formula & symmetry & theory & volume [Å³ per atom] \\
\hline
Ge₂O₅Zn & Cmcm & HSE06 & 11 \\